DFT results

Task: estimate the vdW-DF-cx result for trigonal Hf2CN4 [P-3m1] (uniaxial strain ε = +2% along [0001]).
Answer: energy relative to the unstrained cell 4.070 meV/atom and uniaxial stress, positive in tension 5.405 GPa

Task: estimate the MACE-MPA-0+D3(BJ) (machine-learned potential) result for rhombohedral BiAlO3 [R3c] (biaxially strained by +0.8% in the (11-20) plane).
Answer: energy relative to the unstrained cell 1.114 meV/atom and mean in-plane stress, positive in tension 1.951 GPa

Task: estimate the DFT-LDA result for cubic BeZn3S4 [P-43m] (uniaxial strain ε = -0.8% along [001]).
Answer: energy relative to the unstrained cell 0.252 meV/atom and uniaxial stress, positive in tension -0.583 GPa

Q: What does r2SCAN meta-GGA give for SrAg2S2 [I41/amd] (-1% uniaxial strain along [110])?
A: The energy relative to the unstrained cell is 0.260 meV/atom and the uniaxial stress, positive in tension is -0.349 GPa.

Q: What does PET-OMat-S (machine-learned potential) give for tetragonal ordered Mg0.25Zn0.75O [P-4m2] (biaxially strained by +3% in the (001) plane)?
A: The energy relative to the unstrained cell is 7.258 meV/atom and the mean in-plane stress, positive in tension is 3.023 GPa.

Task: estimate the GGA-PBEsol result for monoclinic ScAgSSe [Cm] (biaxially strained by -2% in the (010) plane).
Answer: energy relative to the unstrained cell 6.375 meV/atom and mean in-plane stress, positive in tension -2.599 GPa

Q: What does MACE-MPA-0 (machine-learned potential) give for tetragonal CdY2Ag [P4/mmm] (biaxially strained by +2.4% in the (001) plane)?
A: The energy relative to the unstrained cell is 6.576 meV/atom and the mean in-plane stress, positive in tension is 1.760 GPa.

Q: What does r2SCAN meta-GGA give for wurtzite BeO (biaxially strained by -1% in the (10-10) plane)?
A: The energy relative to the unstrained cell is 2.264 meV/atom and the mean in-plane stress, positive in tension is -5.376 GPa.